Cr₃Rh₁₃ (space group #38) by GGA-PBEsol → magnetic moment 0.16 Bohr magnetons per atom
Fe₄PtNi (space group #65), ε_biax = -0.8% in the (001) plane by r²SCAN → magnetic moment 2.05 Bohr magnetons per atom